Within r²SCAN, a Lu atom occupying a La lattice site in LaPd₂In in #194 (1 out of 8) is found to have a density of states within about 0.4 eV of the Fermi level of 0.498 states/eV per atom.
ZrNbN2 in Pmma was studied in PBEsol, where its density of states within about 0.4 eV of the Fermi level equals 0.397 states/eV per atom.
MgNi4S6 in R-3 was studied in PBEsol, where its density of states within about 0.4 eV of the Fermi level equals 0.586 states/eV per atom.
A Hf atom occupying a vanadium lattice site in vanadium(III) fluoride (VF₃) in #167 (doped with 25% hafnium) was studied in PBEsol (remark: doubtful), where its density of states within about 0.4 eV of the Fermi level equals 0.448 states/eV per atom and its spin polarisation near the Fermi level equals 100 %.
Within PBEsol, an In atom occupying a Sn lattice site in L21 Ni₂MnSn (doped with 25% indium) is found to have a density of states within about 0.4 eV of the Fermi level of 0.657 states/eV per atom, a spin polarisation near the Fermi level of -30.05 %, a net spin moment of the cell of 16.29 μB and a largest spin moment on one atom of 3.491 μB.
Within PBEsol, Zn substituting for Ag (site 3 of 4) in AgAl in Pm (under +1.5% of biaxial strain in the (001) plane, 6.25% Zn) (remark: doubtful: differences from other cells or methods may come from unequal k-meshes, smearings or other settings) is found to have a density of states within about 0.4 eV of the Fermi level of 0.337 states/eV per atom.
Within r²SCAN, an In atom occupying a Pd lattice site in ordered PtPdGe₀.₅Sn₀.₅ in #47 (doped with 25% indium) is found to have a density of states within about 0.4 eV of the Fermi level of 0.364 states/eV per atom.
Within PBE, ordered Sr₀.₅Ca₀.₅ in #123 is found to have a density of states within about 0.4 eV of the Fermi level of 1.252 states/eV per atom, a Drude plasma energy (in the basal plane) of 2.951 eV, a Drude plasma energy (along c) of 2.853 eV, a resistivity times mean free path, ρλ (mean over directions) of 16.69 10⁻¹⁶ Ω m², a resistivity times mean free path, ρλ (in the basal plane) of 16.49 10⁻¹⁶ Ω m² and a resistivity times mean free path, ρλ (along c) of 17.10 10⁻¹⁶ Ω m².
Within PBEsol, P substituting for S in shandite Rh3Sn2S2 in R-3m (1 in 8) (remark: doubtful) is found to have a density of states within about 0.4 eV of the Fermi level of 0.407 states/eV per atom.
A Li atom occupying a Cu lattice site in MoIrCuAl₆ in #8 (1 out of 4) was studied in LDA, where its density of states within about 0.4 eV of the Fermi level equals 0.451 states/eV per atom.
TiMo₃N₄ in #187 was studied in RPBE, where its density of states within about 0.4 eV of the Fermi level equals 0.442 states/eV per atom.
A Sb atom occupying a Te lattice site in ordered CdSe₀.₇₅Te₀.₂₅ in #123 (1 out of 4) was studied in rev-vdW-DF2, where its density of states within about 0.4 eV of the Fermi level equals 0.350 states/eV per atom.
A neutral S antisite on the Se site in Janus PtSSe in #156 (27-atom host supercell) was studied in PBE+D3(BJ) (remark: doubtful), where its density of states within about 0.4 eV of the Fermi level equals 0.192 states/eV per atom.
MnP-type iridium monosilicide in #62 was studied in rSCAN, where its density of states within about 0.4 eV of the Fermi level equals 0.350 states/eV per atom.
Within PBEsol, a neutral Pd vacancy in Pd2Al3 in C2/m (under -1.5% of biaxial strain in the (11-20) plane, 30-atom cell) is found to have a density of states within about 0.4 eV of the Fermi level of 0.278 states/eV per atom.
Within r²SCAN+SOC, Zr substituting for Sc (next to 1 Cu, 3 Ir and 4 Zn) in Sc4IrCuZn2 in R-3m (1 in 16) (remark: doubtful: the average over energy may be far from the value at the Fermi level itself, and can even change the other way) is found to have a density of states within about 0.4 eV of the Fermi level of 0.574 states/eV per atom.